| crystal | symmetry | theory | volume [Å3/atom] |
|---|---|---|---|
| MgZnO2 | P4/mmm, tetragonal | r2SCAN | 9.6 |
| GdBi31O16Se32 | P1, triclinic | r2SCAN+rVV10 | 24.2 |